Simulation summary

## Cs2P3 (No. 69)
r2SCAN+rVV10 results
electron mass parallel to the c-axis: 0.36 mₑ
conduction-band effective mass along b: 0.74 mₑ
electron mass parallel to the a-axis: 1.9 mₑ

## WO3N2H4 (No. 154)
r2SCAN+U+rVV10 results
energy offset between the first and second valence bands: 0.07 eV

## Cu2TiIn (No. 194)
r2SCAN results
reflectance trough wavelength: 400 nm
reflectance R(λ_dip): 44 %

## Ag4ZrF10 (I4/m)
r2SCAN results
magnetic polarization J: 0.12 T
spin polarization ratio at the Fermi level: -100 %

## Sr2Pd2Sb3 (No. 63)
r2SCAN+rVV10 results
EFG tensor eigenvalue Vzz for Pd: 1.12 ×10²¹ V/m²
quadrupole asymmetry parameter for palladium: 0.30
Pd quadrupolar coupling magnitude: 17.8 MHz
highest-frequency Pd NQR line: 5.26 MHz

## Tl4SIF (P21/m)
r2SCAN+rVV10 results
Tl–F nearest-neighbor distance: 2.45 angstrom
Tl–S nearest-neighbor distance: 2.79 angstrom
Tl–I nearest-neighbor distance: 3.42 angstrom

## Rb4CuCd3F12 (No. 139)
r2SCAN+U results
EFG tensor eigenvalue Vzz for Rb: -2.06 ×10²¹ V/m²
quadrupole asymmetry parameter for rubidium: 0.26
Rb quadrupolar coupling magnitude: 6.64 MHz
highest-frequency Rb NQR line: 3.36 MHz
EFG tensor eigenvalue Vzz for Cu: 30.3 ×10²¹ V/m²
quadrupole asymmetry parameter for copper: 0.00

## PbAlCl5 (No. 15)
r2SCAN+rVV10 results
formation enthalpy: -1.60 eV/atom

## K2LaPu3O12 (No. 12)
r2SCAN+U results
EFG tensor eigenvalue Vzz for K: 0.69 ×10²¹ V/m²
quadrupole asymmetry parameter for potassium: 0.82
K quadrupolar coupling magnitude: 1.00 MHz
highest-frequency K NQR line: 0.556 MHz
EFG tensor eigenvalue Vzz for La: -16.8 ×10²¹ V/m²
quadrupole asymmetry parameter for lanthanum: 0.26

## CaPtF5 (No. 15)
r2SCAN results
abs(m_spin) on Pt (SOC): 0.41 Bohr magnetons

## La7FeBr12 (No. 148)
r2SCAN+rVV10 results
net spin moment: 0.00 μB/atom

## ordered Hg0.4Cd0.4Zn0.2Te (No. 119)
r2SCAN shifted to the HSE06 gap with spin–orbit coupling results
calculated absorption threshold measured from the band-gap energy: 0.00 eV
direct-transition absorption onset at α = 10 × 10⁴ cm⁻¹: 1.74 eV
coefficient of direct absorption for 589 nm light: 14 per μm
ideal solar conversion efficiency of a 0.5 micron thick PV cell without phonon-assisted absorption: 18.9 %